First-principles data

When the (010) face of FeCo<sub>2</sub>Pt<sub>3</sub> [C2/m, no. 12] (3.8 Å thin film) is calculated with PET-OMat-S (machine-learned potential), the surface energy is 2.12 J/m2. We ran PBEsol on a sheet of Bi2BrCl5 and found that its mean distance to the nearest neighbour is 2.733 Å, its height between the outermost atoms is 3.263 Å, its lattice constant a is 6.967 Å, its lattice constant b is 12.29 Å and its mean distance from Cl to its 2 nearest neighbours is 2.722 Å. We ran r2SCAN on the (100) face of InGaTe<sub>5</sub> [I-4, no. 82] (11.9 Å thin film) (remark: doubtful: it includes the strain energy of another functional's geometry) and found that its surface energy is 0.18 J/m2. We ran r2SCAN on the (100) surface of FePd2Ni4 [C2/m] (12.7 Å film) and found that its work function is 4.54 eV. When a neutral Fe vacancy (site 2 of 2) in Fe6PtPd [P4/mmm] (32-atom cell, from the pure elements) is calculated with PBEsol, the formation energy is 1.60 eV. When the (10-10) face of Cs<sub>3</sub>NbAl<sub>2</sub>C<sub>3</sub> [P-62m, no. 189] (21.4 Å thin film) is calculated with PBE (remark: doubtful: the cells may differ in a second way, such as a distortion that only some of them made, so their differences needn't come from the stated change), the surface energy is -0.33 J/m2. We ran HSE06@PBE on a 2D form of 3R-gallium selenide (3 ML) and found that its ionization potential is 5.67 eV. Measurements on GaSe (phase not stated) find an ionisation energy of 5.4 eV. We ran AM05 on the (11-20) surface of InGa2SbAs2 [P3m1] (10.7 Å film) (remark: doubtful: it includes the strain energy of another functional's geometry) and found that its surface energy is 0.49 J/m2. We ran LDA on a 2D form of Nb<sub>2</sub>W<sub>2</sub>MoS<sub>10</sub> and found that its work function is 6.04 eV. We ran PBEsol on the (110) surface of CoCuAl2 [P4/mmm] (4.0 Å film) (remark: doubtful) and found that its spin polarisation near the Fermi level is -42.44 %. When MoVS<sub>2</sub>Se<sub>2</sub> [P-6m2, no. 187] is calculated with LDA, the density of states within about 0.4 eV of the Fermi level is 0.459 states/eV per atom and the largest spin moment on one atom is 0.008 μB. We ran PBE+D3(BJ) on MoVS3Se [P3m1] and found that its lattice constant a is 3.182 Å and its lattice constant c is 11.92 Å.